At the DFT-r2SCAN level, the (011) facet of orthorhombic ZrMoN2 (Pnma, No. 62) shows a vacuum work function of 2.68 eV.

At the DFT-r2SCAN level, tetragonal Mn2ZnAl (I4/mmm, No. 139) shows a modulus of elasticity in shear of 69 GPa and a modulus of elasticity in tension of 169 GPa.